* tetragonal VCr8 in I4/mmm, (100) surface plane, d_slab = 8.5 Å: MACE-MPA-0 (machine-learned potential) surface formation energy 3.61 J/m²
* tetragonal Y2NiIn in P4/mmm, (110) surface plane, d_slab = 7.2 Å: hybrid DFT (HSE06) (remark: doubtful: it includes the strain energy of another functional's geometry) surface formation energy 1.06 J/m²
* tetragonal Pb3SnSe3Te in P4mm, (110) surface plane, d_slab = 15.7 Å: DFT-PBEsol surface formation energy 0.27 J/m²
* tetragonal CeTeCl in P4/nmm, (001) surface plane, d_slab = 8.1 Å: DFT (r2SCAN) surface formation energy 0.39 J/m²
* tetragonal YB4 in P4/mbm, (101) surface plane, d_slab = 6.9 Å: DFT (r2SCAN) surface formation energy 2.39 J/m²
* tetragonal V3B2 in P4/mbm, (101) surface plane, d_slab = 5.3 Å: DFT-PBEsol surface formation energy 4.20 J/m²
* tetragonal CaAuCuGe2 in I-4m2, (100) surface plane, d_slab = 4.2 Å: DFT (r2SCAN) surface formation energy 0.90 J/m²
* tetragonal Cd2SnGeAs4 in I-4, (100) surface plane, d_slab = 12.0 Å: DFT-PBEsol surface formation energy 0.61 J/m²
* rhombohedral Pb4CdS3Se2 in R3m, (11-20) surface plane, d_slab = 4.2 Å: hybrid DFT (HSE06) surface formation energy 0.13 J/m²
* tetragonal Mg2RhAu in P4/mmm, (110) surface plane, d_slab = 6.9 Å: MS-B86bl (remark: doubtful: it includes the strain energy of another functional's geometry) surface formation energy 1.29 J/m²
* TiNbSi in P-62m, (10-10) surface, 17.6 Å film: DFT-PBEsol surface formation energy 2.69 J/m²
* tetragonal ordered BaSe0.5Te0.5 in P4/mmm, (110) surface plane, d_slab = 16.9 Å: DFT (r2SCAN) surface formation energy 0.29 J/m²
* ScZr2In3 in Cmmm, (100) surface, 13.2 Å film: PET-OMat-S (machine-learned potential) surface formation energy 1.08 J/m²
* tetragonal InBi in I4/m, (110) surface plane, d_slab = 8.5 Å: DFT-PBEsol surface formation energy 0.42 J/m²
* hexagonal Sc3AgAl3Ge2 in P-62m, (10-10) surface plane, d_slab = 5.8 Å: DFT-PBEsol surface formation energy 1.33 J/m²
* orthorhombic TlCdBr3 in Pnma, (001) surface plane, d_slab = 15.2 Å: DFT (r2SCAN) surface formation energy 0.12 J/m²
* tetragonal YCo2P2 in P4/nmm, (100) surface plane, d_slab = 5.8 Å: SevenNet-0 (machine-learned potential) surface formation energy 1.14 J/m²
* orthorhombic NbMo4 in Fmmm, (010) surface plane, d_slab = 9.0 Å: DFT-PBEsol surface formation energy 2.98 J/m²
* trigonal B3P2As in P3m1, (11-20) surface plane, d_slab = 6.5 Å: SCAN+rVV10 (remark: doubtful: it includes the strain energy of another functional's geometry) surface formation energy 2.03 J/m²
* hexagonal Y3NiIn2Ga3 in P-62m, (10-10) surface plane, d_slab = 18.4 Å: DFT-PBEsol surface formation energy 1.04 J/m²
* Y5PdIn4 in P4/mmm, (101) surface, 13.8 Å film: PET-OMAD-S (machine-learned potential) surface formation energy 1.16 J/m²
* triclinic Pb7S5Se2 in P-1, (110) surface plane, d_slab = 8.2 Å: HISS (remark: doubtful: it includes the strain energy of another functional's geometry) surface formation energy 0.33 J/m²
* tetragonal ordered LaIn0.5Ga0.5 in P4/mmm, (110) surface plane, d_slab = 8.0 Å: DFT-PBEsol surface formation energy 0.94 J/m²
* tetragonal MgIr2O6 in P4_2/mnm, (001) surface plane, d_slab = 13.9 Å: hybrid DFT (HSE06) (remark: doubtful: it includes the strain energy of another functional's geometry) surface formation energy 2.10 J/m²
* tetragonal Np in P4/nmm, (100) surface plane, d_slab = 6.8 Å: DFT-PBEsol surface formation energy 2.19 J/m²
* rhombohedral LaZnPS in R-3m, (11-20) surface plane, d_slab = 8.6 Å: DFT-PBEsol surface formation energy 0.54 J/m²
* rhombohedral Y2InP in R-3m, (11-20) surface plane, d_slab = 3.9 Å: DFT (r2SCAN) surface formation energy 1.16 J/m²
* orthorhombic In2BPAs2 in Imm2, (100) surface plane, d_slab = 7.6 Å: DFT-PBEsol surface formation energy 0.38 J/m²
* monoclinic CoCu2Al4 in Cm, (010) surface plane, d_slab = 5.5 Å: DFT-PBEsol surface formation energy 1.73 J/m²
* monoclinic Fe2CoPt3 in P2/m, (110) surface plane, d_slab = 9.2 Å: DFT (r2SCAN) surface formation energy 2.14 J/m²
* orthorhombic FeAl in Imma, (001) surface plane, d_slab = 8.2 Å: hybrid DFT (HSE06) (remark: doubtful: it includes the strain energy of another functional's geometry) surface formation energy 1.34 J/m²
* tetragonal W3GeSi5 in I4mm, (110) surface plane, d_slab = 6.8 Å: hybrid DFT (HSE06) (remark: doubtful: it includes the strain energy of another functional's geometry) surface formation energy 2.50 J/m²